DFT-HSE06 run on CsCuUTeS2 (Cmcm) finished: calculated energy gap = 1.41 eV
derived from HSE06, and from the study of self-trapping (r²SCAN+rVV10, with the carrier's self-interaction removed) run on K17Mg9CdOF35 (I4mm) finished: calculated band gap minus the self-trapped hole level depth = 1.45 eV
r²SCAN+rVV10 run on ZnBe4Se5 (I-4) finished: shear modulus = 50 GPa, E = 124 GPa
DFT-r2SCAN run on BaYScTe4 (Pnma), (100)-oriented surface finished: specific surface energy = 0.40 J m-2
vdW-DF-cx run on Pt8Cu7In3 (Cmmm) finished: crystallographic density D_x = 14.96 g/cm3, energy above the lowest-energy combination of other phases = 31 meV atom⁻¹, DOS(E_F) = 0.34 per eV per atom
DFT-r2SCAN run on V2RuPd (P4/nmm) finished: crystallographic density D_x = 9.23 g/cm3, energy above the lowest-energy combination of other phases = 59 meV atom⁻¹, atomization energy per atom = 5.22 eV/atom, DOS(E_F) = 0.63 per eV per atom
r²SCAN+rVV10 run on LaAg3Se3 (R-3) finished: shear modulus = 20 GPa, E = 52 GPa
r²SCAN+U run on SrCu3O4 (Pm-3n) finished: magnetic moment = 0.00 Bohr magnetons per atom